{"formula": "Pb2ZrTiO6 (lead zirconate titanate 50/50)", "sg": "R3m, no. 160", "case": "copper atom occupying a titanium lattice site", "xc": "DFT-r2SCAN", "remark": "the spin is unsure; this charge state isn't settled", "local moment on the Cu atom (charge -1, in its PAW sphere) [μB]": 0.99, "local moment on the Cu atom (charge -2, in its PAW sphere) [μB]": 0.70}